Simulation summary

Within r²SCAN, an O atom (bonded to 2 Ga; to 1 In and 2 Ga without the defect; 3.52 Å from the defect) at an O vacancy (charge 0; the missing O was bonded to 2 In and 1 Ga; nearest metals Ga at 1.9 Å, In at 1.9 Å, In at 2.4 Å, Zn at 3.3 Å and Zn at 3.4 Å) in a-InGaZnO₄ at a low density of 4.75 g/cm³ (remark: such values missed their lab check; a learned potential made the glass; the structure isn't a minimum in HSE06) is found to have a quadrupole coupling C_Q of ¹⁷O of -4.49 MHz and a field-gradient asymmetry η of 0.77.
An O atom (neighbours Ga at 1.84 Å (which has 4 O), Ga at 1.90 Å (5 O), Ga at 1.91 Å (5 O); 3.94 Å from the defect) at an O vacancy holding two H (charge 0; as two H on metals; the missing O was bonded to 3 Ga; nearest metals Ga at 1.7 Å, Ga at 1.9 Å, Ga at 2.1 Å, Ga at 2.9 Å and Ga at 3.2 Å) in amorphous Ga₂O₃ was studied in r²SCAN (remark: such values missed their lab check; a learned potential made the glass), where its quadrupole coupling C_Q of ¹⁷O equals 5.90 MHz and its field-gradient asymmetry η equals 0.76.
An O atom (bonded to 3 In; 3.59 Å from the defect) at an O vacancy holding two H (charge +2; as one H on metal and a hydroxyl; the missing O was bonded to 1 In and 2 Ga; nearest metals In at 1.8 Å, Ga at 1.8 Å, Ga at 2.7 Å, Ga at 2.9 Å and Ga at 3.5 Å) in amorphous In-Ga oxide (In:Ga = 3:1) was studied in r²SCAN (remark: such values missed their lab check; a learned potential made the glass), where its quadrupole coupling C_Q of ¹⁷O equals 2.65 MHz and its field-gradient asymmetry η equals 0.58.
Within r2SCAN with semicore states, an O atom (bonded to 3 In at 2.05 to 2.20 Å) in amorphous In-Ga-Zn-O (In:Ga:Zn = 2:1:1) (defect-free, melt-quenched sample 1) (remark: such values missed their lab check; a learned potential made the glass; the sign means little, as η is near 1) is found to have a quadrupole coupling C_Q of ¹⁷O of -3.93 MHz.
An O atom (bonded to 1 In, 1 Ga and 2 Zn; 2.94 Å from the defect) at an O vacancy holding one H (charge +1; as H on metal; the missing O was bonded to 1 In, 1 Ga and 1 Zn; nearest metals Ga at 1.8 Å, In at 2.1 Å, Zn at 2.4 Å, In at 3.2 Å and Zn at 3.3 Å) in amorphous In-Ga-Zn-O (In:Ga:Zn = 4:2:3) was studied in HSE06 on r2SCAN geometries (remark: such values missed their lab check; a learned potential made the glass; the sign means little, as η is near 1), where its quadrupole coupling C_Q of ¹⁷O equals 2.70 MHz.
An O atom (bonded to 2 In, 1 Ga and 1 Zn at 2.02 to 2.20 Å) in amorphous In-Ga-Zn oxide (In:Ga:Zn = 2:2:1) (defect-free, quenched sample 7) was studied in r2SCAN with semicore states (remark: such values missed their lab check; a learned potential made the glass), where its quadrupole coupling C_Q of ¹⁷O equals 2.90 MHz.
Within r²SCAN, an O atom (bonded to 1 Ga and 3 Zn; to 1 Ga and 2 Zn without the defect; 3.67 Å from the defect) at an O vacancy (charge +2; the missing O was bonded to 4 Zn; nearest metals Zn at 2.4 Å, Zn at 2.5 Å, Zn at 2.5 Å, Zn at 2.7 Å and Zn at 3.6 Å) in a-GaZnO (Ga:Zn = 1:5) (remark: such values missed their lab check; a learned potential made the glass) is found to have a quadrupole coupling C_Q of ¹⁷O of -2.75 MHz and a field-gradient asymmetry η of 0.54.
An O atom (bonded to 3 In and 1 Ga; 3.30 Å from the defect) at interstitial H (charge -1; as a hydroxyl; nearest metals Ga at 2.4 Å, In at 2.4 Å, Ga at 2.4 Å, In at 2.7 Å and Ga at 2.7 Å) in amorphous In-Ga oxide (In:Ga = 2:1) was studied in LAK on r2SCAN geometries (remark: such values missed their lab check; a learned potential made the glass; the structure isn't a minimum in HSE06; metals trap two of the electrons, and in HSE06 such forms are almost never as stable as charge +1), where its quadrupole coupling C_Q of ¹⁷O equals 3.18 MHz.